{"compound": "trigonal Au3Ag7Zn", "space_group": "No. 143", "method": "r²SCAN", "lattice parameter along the a axis [Å]": 5.726, "c-axis length [Å]": 6.960}
{"compound": "tetragonal RbMgSb", "space_group": "No. 129", "system": "neutral point defect Va_Sb, supercell size: 48 atoms", "method": "rev-vdW-DF2", "remark": "doubtful", "total spin magnetic moment of the cell [Bohr magnetons]": 0.499, "largest atomic spin magnetic moment [Bohr magnetons]": 0.009}
{"compound": "Au4Si", "system": "thin (110)-oriented layer, approximately 8 Å thick, with Cu on the outermost Au sites", "method": "HISS+SOC", "ionization energy [eV]": 4.82}
{"compound": "monoclinic Cu2CdSiS2Te2", "space_group": "No. 5", "system": "point defect I_Te, 1 in every 8 substituted", "method": "HSE06", "calculated width of the largest electronic gap close to EF [eV]": 1.146, "calculated HOMO-LUMO energy gap ΔEHL [eV]": 0.000}
{"compound": "orthorhombic TaNb2WSe8", "space_group": "No. 25", "system": "neutral point defect Va_Se (next to 1 Nb and 2 Ta), supercell size: 24 atoms", "method": "vdW-DF-cx", "electronic DOS in a window of about ±0.4 eV centered on the Fermi energy [states/eV per atom]": 0.447}
{"compound": "L10 NiFe", "space_group": "No. 123", "system": "point defect Ge_Ni, 25% Ge doping", "method": "AM05", "electronic DOS in a window of about ±0.4 eV centered on the Fermi energy [states/eV per atom]": 0.883, "spin polarisation near the Fermi level [%]": -45.80, "total spin magnetic moment of the cell [Bohr magnetons]": 11.5, "largest atomic spin magnetic moment [Bohr magnetons]": 2.504}
{"compound": "CrB-type yttrium monosilicide", "system": "point defect Pt_Y, 25% Pt doping", "method": "HISS", "electronic DOS in a window of about ±0.4 eV centered on the Fermi energy [states/eV per atom]": 0.390}
{"compound": "monoclinic Sr6S5Se", "space_group": "No. 12", "system": "point defect Sc_Sr (site 1 of 2), 1 in every 24 substituted", "method": "SevenNet-l3i5 (machine-learned potential)", "ΔE_sub [eV]": 0.84}